{"compound": "regular C-C bond with added H near the interface of SiO2 on the polar faces of 4H-SiC (model 4)", "system": "depth 1.1 Å in the 4H-SiC, SiO2 on Si-face (0001), interface 1", "method": "HSE06 hybrid DFT", "remark": "one site in one model; the defect moves or rebonds away from this site; the passivant doesn't stay bonded at the defect; not checked against measurements", "binding energy (positive if bound) relative to a free H atom (charge +1 before and after) [eV]": 4.00, "binding energy (positive if bound) relative to a free H atom (Fermi level at the VBM of 4H-SiC) [eV]": 2.93}
{"compound": "As dangling bond (backed by one Al, one Ga and one In) with added H near the interface of Al2O3 on As-terminated In0.5Ga0.5As(001)", "system": "within In0.5Ga0.5As at 0.8 Å from interface 2, formed by Al2O3 and the lower In0.5Ga0.5As(001) surface terminated by arsenic", "method": "r2SCAN meta-GGA", "remark": "one site in one model; the defect moves or rebonds away from this site; a lower structure may be missing; not checked against measurements", "binding energy (positive if bound) relative to a free H atom (Fermi level at the VBM of In0.5Ga0.5As) [eV]": 2.41, "binding energy (positive if bound) relative to a free H atom (Fermi level at mid-gap of In0.5Ga0.5As) [eV]": 2.51}
{"compound": "Sn substituting for Ga, with H added, near the a-Al2O3/a-InGa3Zn2O8 interface", "system": "within non-crystalline InGa3Zn2O8, 6.3 Å from interface no. 1", "method": "HISS", "remark": "one site in one model; includes a wider rearrangement of the stack; its depth differs with its charge; not checked against measurements", "binding energy (positive if bound) relative to a free H atom (Fermi level at the VBM of amorphous InGa3Zn2O8) [eV]": 6.40, "binding energy (positive if bound) relative to a free H atom (Fermi level at mid-gap of amorphous InGa3Zn2O8) [eV]": 4.50, "binding energy (positive if bound) relative to a free H atom (Fermi level at the CBM of amorphous InGa3Zn2O8) [eV]": 2.59}
{"compound": "missing O atom with H added, near the boundary of amorphous SiO2 on amorphous InGaZnO4", "system": "within non-crystalline SiO2, 1.6 Å from interface no. 1", "method": "r2SCAN meta-GGA", "remark": "one site in one model; a nearby site is lower; a lower state of another sort isn't counted; the passivant doesn't stay bonded at the defect; not checked against measurements", "binding energy (positive if bound) relative to a free H atom (charge +1 before and after) [eV]": 4.22}
{"compound": "an O vacancy with added H near the interface of amorphous HfO2 on amorphous In3GaZn2O8", "system": "2.0 Å into the amorphous HfO2 from interface 1", "method": "HISS", "remark": "one site in one model; a lower structure may be missing; the passivant doesn't stay bonded at the defect; its depth differs with its charge; not checked against measurements", "binding energy (positive if bound) relative to a free H atom (Fermi level at the VBM of amorphous In3GaZn2O8) [eV]": 5.39, "binding energy (positive if bound) relative to a free H atom (Fermi level at mid-gap of amorphous In3GaZn2O8) [eV]": 3.79, "binding energy (positive if bound) relative to a free H atom (Fermi level at the CBM of amorphous In3GaZn2O8) [eV]": 2.20}
{"compound": "H-decorated In_Si near the (001) Si–SiO2 interface", "system": "d_int = 3.6 Å (in Si, from interface #1)", "method": "HISS", "remark": "one site in one model; not checked against measurements", "binding energy (positive if bound) relative to a free H atom (charge 0 before and after) [eV]": 2.56, "binding energy (positive if bound) relative to a free H atom (Fermi level at the VBM of Si) [eV]": 2.56, "binding energy (positive if bound) relative to a free H atom (Fermi level at mid-gap of Si) [eV]": 2.17, "binding energy (positive if bound) relative to a free H atom (Fermi level at the CBM of Si) [eV]": 1.47}
{"compound": "missing O atom with H added, near the boundary of amorphous Al2O3 on amorphous InGaZnO4", "system": "within non-crystalline Al2O3, 2.0 Å from interface no. 1", "method": "HSE06 hybrid DFT", "remark": "one site in one model; not checked against measurements", "binding energy (positive if bound) relative to a free H atom (charge +1 before and after) [eV]": 3.59}
{"compound": "an N dangling bond (backed by three Al) with added H near the interface of Al2O3 on Al0.25Ga0.75N(0001)", "system": "1.3 Å into the Al0.25Ga0.75N from interface 2, the N face, (000-1), of Al0.25Ga0.75N against Al2O3", "method": "HSE06 hybrid DFT", "remark": "one site in one model; a lower structure may be missing; not checked against measurements", "binding energy (positive if bound) relative to a free H atom (charge 0 before and after) [eV]": 4.82, "binding energy (positive if bound) relative to a free H atom (Fermi level at the VBM of Al0.25Ga0.75N) [eV]": 4.16, "binding energy (positive if bound) relative to a free H atom (Fermi level at mid-gap of Al0.25Ga0.75N) [eV]": 4.47, "binding energy (positive if bound) relative to a free H atom (Fermi level at the CBM of Al0.25Ga0.75N) [eV]": 2.61}